Formula	System	Theory	Remark	O K-edge XANES onset energy at σ = 0.25 Mb [eV]	Intensity-weighted mean energy of the O K-edge absorption (528–548 eV) [eV]	Energy of the 1st of 2 peaks in the oxygen K-edge X-ray absorption spectrum [eV]	Energy of the 2nd of 2 peaks in the O K-edge XANES [eV]
amorphous InGaZnO4	O atom (neighbours Ga at 1.86 Å (which has 4 O), Zn at 1.92 Å (4 O), In at 2.15 Å (5 O), Zn at 2.38 Å (5 O)), sample 7, generated by quenching, no defect introduced, smeared by 1 eV, energy axis anchored to the peak position measured for ZnO	r²SCAN with half a core hole	such values missed their lab check; a learned potential made the glass	532.21	538.69	535.0	537.4